First-principles data

- ordered Cd0.25Hg0.75Te (No. 38): WC (remark: doubtful: it includes the strain energy of another functional's geometry) E_form -0.14 eV/atom
- Pd2In3 (P-3m1), Cu substituting for In (11-fold site), 1 in 18: HSE06 average DOS within approximately ±0.4 eV of the Fermi level 0.278 states/eV per atom
- intermetallic WPt3 (No. 194), Nb at the W position (NbW), substituted fraction x = 1/6: r2SCAN+SOC average DOS within approximately ±0.4 eV of the Fermi level 0.540 states/eV per atom
- intermetallic La3PdZn(100) (No. 12), 8.2 Å thick: HSE06 average DOS within approximately ±0.2 eV of the Fermi level 0.813 states/eV per atom
- intermetallic MoRuIr6Co4 (No. 2): PBEsol average bond length from Mo to its 12 closest atoms 2.609 Å
- Ta2RuAl3 (P63/mmc), neutral Ta-on-Ru antisite, 36-atom cell: HSE06 average DOS within approximately ±0.4 eV of the Fermi level 0.488 states/eV per atom
- Cu5AuAg2In6Sn2 (No. 42): SG4 (remark: doubtful: it includes the strain energy of another functional's geometry) alloy formation enthalpy from the Pmm2 parent compounds Au3AgIn3Sn and Cu3AgIn3Sn 7.776 meV per atom
- zirconium titanium carbide (ZrTi2C3) (No. 139), B at the C position (BC) (next to 2 Ti and 4 Zr), substituted fraction x = 1/15: LDA (remark: doubtful: it includes the strain energy of another functional's geometry) ΔE_sub 1.20 eV